Calculated properties

## SnHg₂Se₄ (I4̄), conduction-band electrons
r2SCAN with spin–orbit coupling results
remark: The undoped crystal's own electrons and holes change the coefficient by 10 μV/K or more up to 10¹⁸ per cm³ at 900 K, and the second set's often at heavier doping and lower temperature too. Those values hang on the gap, and on giving electrons and holes the same relaxation time. r2SCAN usually makes a gap too narrow. HSE06 gives these bands a gap of 0.91 eV
maximum S²σ/τ at 300 K: 1.1 ×10¹⁰ W/(m K² s)
maximum S²σ/τ at 600 K: 2.9 ×10¹⁰ W/(m K² s)
maximum S²σ/τ at 900 K: 5.4 ×10¹⁰ W/(m K² s)

## Hf₃GeO₈ (I4̄2m), positive charge carriers (holes)
HSE06 with spin–orbit coupling results
maximum S²σ/τ at 300 K: 19 ×10¹⁰ W/(m K² s)
maximum S²σ/τ at 600 K: 40 ×10¹⁰ W/(m K² s)
maximum S²σ/τ at 900 K: 46 ×10¹⁰ W/(m K² s)

## AlMg₂AgTe₄ (I4̄2m), conduction-band electrons
r2SCAN with spin–orbit coupling results
maximum PF/τ at 300 K with a Seebeck coefficient of at least 100 μV/K in magnitude: 1.6 ×10¹⁰ W/(m K² s)
maximum PF/τ at 600 K with a Seebeck coefficient of at least 100 μV/K in magnitude: 37 ×10¹⁰ W/(m K² s)

## potassium hexafluoroaluminate (Fm3̄m), conduction-band electrons
HSE06 with spin–orbit coupling results
maximum S²σ/τ at 300 K: 3.1 ×10¹⁰ W/(m K² s)
maximum S²σ/τ at 600 K: 8.7 ×10¹⁰ W/(m K² s)
maximum S²σ/τ at 900 K: 16 ×10¹⁰ W/(m K² s)